Calculated properties

## Ruddlesden-Popper Sr3Cr2O7 (I4/mmm)
r2SCAN meta-GGA results
volume: 12.1 A^3/atom

## Ca7Sn16TaO32 (P1)
r2SCANh results
volume: 15.3 A^3/atom

## Cu2ZnGeTe3S (P1)
r2SCAN meta-GGA results
volume: 24.8 A^3/atom

## BiInSeS2 (P21/m)
r2SCAN meta-GGA results
volume: 27.0 A^3/atom

## Nd2Pd5Ge2 (P4/mmm)
r2SCAN meta-GGA results
volume: 18.5 A^3/atom

## Na5Hg2 (Ibam)
r2SCAN meta-GGA results
volume: 28.7 A^3/atom

## Mg8Al16Ge8PN31 (Cm)
r2SCANh results
volume: 11.2 A^3/atom

## Au2AlBO4 (I-4)
r2SCAN meta-GGA results
volume: 11.1 A^3/atom